First-principles data

r²SCAN run on tetragonal IrB (iridium monoboride) (space group P4/nmm), (100) face, 4.3 Å thick film finished: mean NN distance = 2.018 angstrom, film thickness measured between the outermost atomic centers = 2.767 angstrom, smallest interatomic separation = 1.975 angstrom